Computed values

We ran r²SCAN on an In atom (neighbours O at 2.06, 2.06, 2.07 and 2.07 Å; nearest metal Zn at 3.03 Å; 2.27 Å from the defect) at an O vacancy (charge +1; the missing O was bonded to 2 In and 2 Zn; nearest metals Zn at 2.1 Å, In at 2.1 Å, Zn at 2.2 Å, In at 2.3 Å and Ga at 3.7 Å) in non-crystalline In–Ga–Zn oxide with [In]:[Ga]:[Zn] = 5:1:6 (remark: not checked against measurements; a learned potential made the glass; the structure isn't a minimum in HSE06; it may ionize in a larger cell; this method's Ga and In couplings were 30 to 70% too small in two measured radicals; the isotropic part lacks core polarization; this form is never the stable one in HSE06) and found that its isotropic hyperfine interaction with the indium-115 nucleus is 311 MHz, its ¹¹⁵In hyperfine coupling tensor principal component (smallest in magnitude) is 302 MHz, its intermediate-magnitude principal value of the ¹¹⁵In hyperfine tensor is 304 MHz and its principal ¹¹⁵In hyperfine coupling constant of greatest magnitude is 328 MHz. We ran r²SCAN on an In atom (bonded to 5 O; 3.97 Å from the defect) at an O vacancy holding one H (charge -1; as H on metal; the missing O was bonded to 1 In, 1 Ga and 2 Zn; nearest metals Ga at 1.7 Å, Zn at 1.9 Å, Zn at 1.9 Å, In at 2.6 Å and Ga at 3.2 Å) in amorphous In-Ga-Zn oxide (In:Ga:Zn = 4:2:3) (remark: not checked against measurements; a learned potential made the glass; metals trap two of the electrons, and in HSE06 such forms are almost never as stable as charge +1; without the cell's charged background, about 0.2 eV higher per unit of positive charge; with the core hole its sign may differ) and found that its In 1s XPS binding energy shift (initial-state approximation) referenced to the mean of all In sites in the defect-free film is 0.19 eV and its initial-state In 1s core-level shift (CLS) from the same atom's binding energy in the pristine structure is 0.02 eV. We ran HSE on a defect pair of Cl substituting for C and vanadium substituting for Si in 4H-silicon carbide (P6<sub>3</sub>mc, #186) (4H polytype, charge 0, spin 1, on the quasi-cubic site of C and the quasi-cubic site of Si, about Cs symmetry, nucleus: Si with 4 C at 1.85 to 1.93 Å, 2.7 Å from the atom with the most spin) (remark: the isotropic part lacks core polarization) and found that its ²⁹Si principal hyperfine coupling constant (smallest in magnitude) is -15.6 MHz, its median-magnitude eigenvalue of A(²⁹Si) is -16.3 MHz and its ²⁹Si principal hyperfine coupling constant of largest magnitude is -18.1 MHz. We ran ωB97M-V//ωB97X-D3(BJ) on the gas-phase dissociation Sc(OEt)3 → Sc(OEt)2 + OEt (remark: not checked against measurements; a structure keeps a stray imaginary mode) and found that its 0 K bond dissociation energy is 4.82 eV. We ran HSE06 ΔSCF on r²SCAN+rVV10 geometries on a C atom (in a molecule with no bond to the surface; bonded to 3 H and C; one of 6 alike) of intact adsorbed SiH2(NHtBu)2 on hydroxylated α-Al2O3(0001), with 15.3 bridging OH per nm² (coverage 0.73 per nm²) (remark: not checked against measurements) and found that its core-level C 1s binding-energy shift (relative to C bonded to 3 H and C in gaseous SiH2(NHtBu)2) is -0.73 eV. We ran r²SCAN+rVV10 on 2-atom Fe cluster on the unpassivated (001) surface of β-Mo<sub>2</sub>N-type tetragonal W<sub>2</sub>N (minimum-energy geometry found, adsorbate–surface reaction allowed) (remark: this method missed its lab check; it reacts with the surface, and a lower structure may well be missing; the slab's magnetism may be an artefact; its magnetic state differs between methods; the surface is metastable, as it has a lower form) and found that its binding energy per atom relative to isolated adatoms (positive = bound) is -0.13 eV, its excess energy per atom relative to the bulk metal is 0.08 eV and its per-atom atomisation energy of the adsorbed cluster into gas-phase atoms, leaving the clean slab is 4.80 eV. When the band of the Si-O stretch of OH bonded to Si (mixed with the bend of OH bonded to Si; motion of the slab's own bonds; the lower in wavenumber of 2 such; 2 modes per cell) at the reacting site before the step O-SiMe3* + ZrCp(NMe2)3 → O-Zr(C5H5)(NMe2)2* + SiMe3(NMe2) (earlier: SiMe3(NMe2) binds at O-H and loses NMe2 as HNMe2) on (101) surface of α-cristobalite SiO<sub>2</sub> with 4.9 Q³ silanols/nm² (1.6 nm² surface cell) is calculated with r²SCAN+rVV10, the mean bond distance of the stretching bonds is 1.631 angstrom, the bond-parallel Cartesian force constant k<sub>∥</sub> between the two bonded atoms is 26.1 eV/Å² and the relative contribution of the named vibration to the band is 55 %. When a defect pair of substitutional Au and the H interstitial (Au<sub>Si</sub>–H<sub>i</sub>) in silicon-I (lowest-energy configuration for each charge state) is calculated with HSE, the minimum principal component of the elastic dipole tensor, charge state -1, Fermi level at the valence band maximum (positive for expansion) is -1.3 eV, the median eigenvalue of P<sub>ij</sub> for q = -1 and E<sub>F</sub> = E<sub>v</sub> (positive = lattice expansion) is 2.0 eV and the P<sub>max</sub>(q = -1, E<sub>F</sub> = E<sub>VBM</sub>), largest eigenvalue of the elastic dipole tensor (positive = expansion) is 8.4 eV. We ran RPBE//rev-vdW-DF2 on CCHC_ads on iridium (100) (remark: the same calculation in rev-vdW-DF2 missed its lab check) and found that its formation energy w.r.t. CH<sub>4</sub>(g) + H<sub>2</sub>(g) is 4.81 eV. We ran HSE on a Ga vacancy near the interface between Al<sub>2</sub>SiO<sub>5</sub> and GaN(0001) (6.1 Å deep in GaN from interface 1, the Ga-polar (0001) face of GaN in contact with Al<sub>2</sub>SiO<sub>5</sub>, 4-fold N coordinated) (remark: one site in one model) and found that its total spin magnetic moment (q = 0) is 3 μ_B, its d<sub>min</sub>(N–N) across the vacancy, q = 0 is 3.46 angstrom and its largest local magnetic moment by Hirshfeld analysis, on N, charge state 0 is 0.73 μ_B. We ran r²SCAN with semicore states on a Zn atom (bonded to 4 O at 1.91 to 2.10 Å) in non-crystalline In–Ga–Zn oxide with [In]:[Ga]:[Zn] = 1:3:6 (melt-quench model no. 7, without defects) (remark: such values missed their lab check; a learned potential made the glass) and found that its ⁶⁷Zn C_Q is 25.6 MHz. When the aqueous cleavage of the Ga-O bond of Ga(OH)2(H2O)-OSi(OH)3 (a cluster model of a silicate of Ga) by acid hydrolysis with H3O⁺ (3 further explicit waters, etchant at 1 mol/L, hydrolysis) is calculated with B3LYP-D4/C-PCM (remark: this method missed its lab check; the metal has fewer neighbors than in many solids, so may react far more easily than its film; the metal may hold too few waters; ωB97M-V's barriers on metals are below measured ones; forms with a further bridge, which can be much lower, were left out), the free-energy increase ΔG at 25 °C between the two states identified by ωB97M-V as setting the barrier is 27.6 kJ mol⁻¹. We ran rev-vdW-DF2 on the reaction Ru(EtCp)(dmpd)(g) + 38/3 O3(g) → Ru(s) + 14 CO2(g) + 10 H2O(g) (dmpd: 2,4-dimethylpentadienyl) (remark: this method missed its lab check, putting depositions too far uphill) and found that its ΔE<sub>el</sub> for the reaction is -95.15 eV, its free energy of reaction, ΔG<sub>r</sub>, at 200 °C and a partial pressure of 1 bar for each gas is -101.58 eV, its free energy of reaction, ΔG<sub>r</sub>, at 300 °C and a partial pressure of 1 bar for each gas is -103.03 eV and its free energy of reaction, ΔG<sub>r</sub>, at 400 °C and a partial pressure of 1 bar for each gas is -104.45 eV. When an O atom (bonded to 3 In and 1 Ga at 1.90 to 2.52 Å) in amorphous InGaO_x (In/Ga = 2/1) (melt-quench model no. 7, without defects) is calculated with LAK on r²SCAN geometries (remark: such values missed their lab check; a learned potential made the glass; the sign means little, as η is near 1), the NQCC C_Q for ¹⁷O is 3.00 MHz. We ran B2GP-PLYP-D3(BJ)//ωB97X-D3(BJ) on the gas-phase DI process e⁻ + Mn(SiH3)(CO)5 → 2e⁻ + Mn(CO)5⁺ + SiH3 (remark: not checked against measurements; the double hybrid and the other functionals disagree) and found that its 0 K thermochemical threshold energy is 11.13 eV. When subsurface interstitial H under the Si/Ti-terminated TiSi(210) surface (axes b < c < a, 1.0 H atoms/nm², most stable site 2.15 to 4.3 Å deep) is calculated with rev-vdW-DF2, the h_H above the clean-surface top atomic plane is -4.14 angstrom, the closest hydrogen–titanium contact distance is 1.97 angstrom, the closest hydrogen–silicon contact distance is 2.40 angstrom and the net Bader charge of H is -0.52 e. When F on O's site next to a vacancy of Zr in ZrSiO4 (I41/amd) (charge 0, spin 1/2, about C1 symmetry, nucleus: F with 1 Si at 1.62 Å and 1 Zr at 2.48 Å, part of the defect, 3.17 Å from the atom with the most spin) is calculated with r²SCAN on HSE06 geometries (remark: this charge is never the stable one; in a test radical the isotropic part was over 25% off the all-electron value), the Fermi contact hyperfine constant for ¹⁹F is -1.58 MHz and the ¹⁹F dipolar hyperfine coupling T (A∥ = A<sub>iso</sub> + 2T) is 2.60 MHz. When Ba on Hf's site next to interstitial Cu in monoclinic HfO2 (P21/c) (charge +1, spin 1, about C1 symmetry, nucleus: Hf with 7 O at 2.03 to 2.37 Å, 3.35 Å from the atom with the most spin) is calculated with HSE, the Voronoi spin population of the atom is -0.013 electrons, the s-orbital spin population in the atom's PAW sphere is -0.001 electrons, the integrated p spin density inside the atomic PAW sphere is -0.001 electrons and the d contribution to the site's PAW-sphere spin magnetisation is -0.013 electrons. We ran LAK with a full core hole on r²SCAN geometries on an O atom (neighbours Ga at 1.88 Å (which has 4 O), Zn at 2.01 Å (4 O), Zn at 2.04 Å (4 O), Zn at 2.07 Å (4 O); 3.14 Å from the defect) at an O vacancy (charge +2; the missing O was bonded to 2 Ga and 1 Zn; nearest metals Ga at 3.0 Å, Zn at 3.0 Å, Ga at 3.0 Å, Ga at 3.0 Å and Ga at 3.7 Å) in amorphous GaZnO_x (Ga/Zn = 1/1) (1 eV broadening, energies calibrated against the measured ZnO peak) (remark: not checked against measurements; a learned potential made the glass; includes a lasting rearrangement of the glass) and found that its O K-edge σ<sub>abs</sub> at peak 1 of 2 is 1.18 Mb and its peak absorption cross section at the oxygen K edge (2nd peak out of 2) is 0.40 Mb. We ran B2GP-PLYP-D3(BJ)//ωB97X-D3(BJ) on Mn(OH)(CH3C(NCH3)2) + e⁻ → Mn(OH)⁺ + CH3C(NCH3)2 + 2 e⁻, gas phase (Me-amd: N,N'-dimethylacetamidinato) (remark: not checked against measurements) and found that its 0 K thermochemical threshold energy is 11.43 eV. We ran HSE on a defect pair of In substituting for Ga and the H interstitial (In<sub>Ga</sub>–H<sub>i</sub>) in wurtzite gallium nitride (P6<sub>3</sub>mc, #186) (lowest-energy configuration for each charge state) (remark: not checked against measurements) and found that its change in defect formation energy at -1.5% volumetric strain under hydrostatic deformation, charge state -1, Fermi level at the VBM is 211 meV, its change in defect formation energy at +1.5% volumetric strain under hydrostatic deformation, charge state -1, Fermi level at the VBM is -206 meV, its formation enthalpy change of the defect in charge state -1 with -2% equibiaxial strain in the (001) plane, Fermi energy at the valence-band edge is 299 meV, its formation enthalpy change of the defect in charge state -1 with +2% equibiaxial strain in the (001) plane, Fermi energy at the valence-band edge is -446 meV, its formation enthalpy change of the defect in charge state -1 with uniaxial loading along [100] to -1% strain, preferred orientation, Fermi energy at the valence-band edge is 8 meV and its formation enthalpy change of the defect in charge state -1 with uniaxial loading along [100] to +1% strain, preferred orientation, Fermi energy at the valence-band edge is -92 meV. When t-ZrO<sub>2</sub> (space group P42/nmc) with 3.12% Sr on cation sites, 1.56% compensating V_O and 3.12% uncompensated V_O, each per O site (zero pressure, one Zr<sub>31</sub>SrO<sub>61</sub> SQS) is calculated with HSE06 on r²SCAN+rVV10 geometries (remark: the same calculation in r2SCAN+rVV10 missed its lab check), the ΔE relative to the polar Pca2_1 phase is 15.0 meV per formula unit. When an interstitial H atom beneath the ScSi(010) surface with Sc termination (axes c < a < b, the most weakly bound atom of an adsorbed layer of 10.3 H atoms/nm² (6 per cell), with the others left on the surface, most stable site up to 2.15 Å deep) is calculated with r²SCAN+rVV10 on rescaled rev-vdW-DF2 geometries (remark: the same calculation in rev-vdW-DF2 missed its lab check on pure metals), the ΔE relative to on-surface H is 0.65 eV. We ran r²SCAN+rVV10 on r²SCAN geometries on Ir interstitial in a-TiSi<sub>2</sub>O<sub>6</sub> (defect charge +3, E<sub>F</sub> at mid-gap, mean over cells (lowest-energy site in each)) (remark: not checked against measurements; a learned potential made the glass; the glass settled further in some cells) and found that its E<sub>sol</sub> (ref. bulk Ir) is 4.65 eV and its E<sub>sol</sub> vs. isolated Ir atom is -2.92 eV. We ran r²SCAN+rVV10 on the etch step (*Ge)SiH3 + HCl(g) → *GeH + SiH3Cl(g) (HCl breaking the last Si-Ge back bond) on H-covered Ge(111) with one adatom bound to each topmost Ge (cell area 1.25 nm²) (remark: its k-points omit Γ, so the gap may be too wide) and found that its calculated thin-slab energy gap before the reaction step, taking surface states into account is 1.49 eV, its calculated electronic band gap of the thin slab in the transition structure, with surface states included is 1.50 eV and its calculated gap between the highest occupied and lowest unoccupied levels of the thin slab, surface states included, after the step and loss of any gaseous product is 1.49 eV. When Ag diffusion via vacancies in dinickel silicide (Ni<sub>2</sub>Si) (Pnma, #62) (Ni-site species + V_Ni pair, cell setting with b < a < c) is calculated with RPBE on r²SCAN geometries (remark: the same calculation in r2SCAN missed its lab check), the E<sub>a</sub> for diffusion at constant c<sub>v</sub> is 0.90 eV. We ran HSE on F interstitial in an Ru(0001)/amorphous Al<sub>2</sub>O<sub>3</sub>/Ru(0001) stack (electrode side of interface 2, 3.5 Å from the interface, 10.5×10¹³ /cm²) (remark: one site in one model; run without spin; not checked against measurements) and found that its formation energy with the electron reservoir at the electrode Fermi level and F<sub>2</sub> molecules as the atomic reservoir is 2.94 eV. When an O atom (neighbours Zn at 1.95 Å (which has 4 O), Zn at 2.00 Å (5 O), In at 2.20 Å (6 O), In at 2.35 Å (6 O)) in amorphous In-Zn oxide (In:Zn = 1:1) (defect-free, quenched sample 6) is calculated with LAK ΔSCF on r²SCAN geometries (remark: not checked against measurements; a learned potential made the glass), the O 1s chemical shift in binding energy, referenced to the average of all O sites in the defect-free film is -0.24 eV. We ran transition-state theory on ωB97M-V//r²SCAN+rVV10 on the reaction Si2H6(g) → SiH3* + SiH3* (dissociative adsorption; SiH3 goes to the In atom and SiH3 to the P atom) at two bonded surface atoms (bare In and bare P) on clean (2×2)-reconstructed InP(111)A surface (1.80 nm² supercell) (remark: r2SCAN+rVV10 missed its lab check on barriers) and found that its decadic logarithm of the rate per available site in 1/s, from the gas phase over the barrier, at 1 Torr and 400 °C is -6.8, its decadic logarithm of the rate per available site in 1/s, from the gas phase over the barrier, at 1 Torr and 550 °C is -5.2, its decadic logarithm of the rate per available site in 1/s, from the gas phase over the barrier, at 1 Torr and 700 °C is -4.1, its common logarithm of the rate constant in s⁻¹ for the adsorbed reactant to cross the barrier at 400 °C is 0.2, its common logarithm of the rate constant in s⁻¹ for the adsorbed reactant to cross the barrier at 550 °C is 2.3 and its common logarithm of the rate constant in s⁻¹ for the adsorbed reactant to cross the barrier at 700 °C is 3.8. We ran rev-vdW-DF2 on r²SCAN+rVV10 geometries on one He atom in Na<sub>2</sub>Si<sub>2</sub>O<sub>5</sub> (amorphous) (energetically preferred site in one glass model, centered 2.51 Å from the nearest atom of the unperturbed network, closest approach He–Na at 2.54 Å) (remark: not checked against measurements; a learned potential made the glass) and found that its incorporation energy E<sub>inc</sub> (free-gas reference, negative means bound) is -0.01 eV. We ran GGA-PBEsol on disorder due to antisite defects in Al<sub>3</sub>Y (P6<sub>3</sub>/mmc, #194) (S<sub>LRO</sub> = 0.00, versus 1 for the ordered crystal and 0 for random site occupancy) (remark: the lattice partly rebuilt itself on relaxing; a cell changed shape, which a film might not allow) and found that its g(E<sub>F</sub>), electronic density of states per atom at the Fermi level is 0.51 states/(eV atom) and its E − E<sub>perfect</sub> per atom is 0.212 eV atom⁻¹. We ran B3LYP-D4/C-PCM on the aqueous cleavage of the Si-C bond of SiF<sub>3</sub>-C<sub>6</sub>H<sub>5</sub> (a cluster model of a low-k film, as made or after a plasma) by OH⁻ (plus 3 explicit H2O, etchant conc. 1 M, proceeding associatively) (remark: this method missed its lab check) and found that its free-energy increase ΔG at 25 °C between the two states identified by ωB97M-V as setting the barrier is 142.7 kJ mol⁻¹.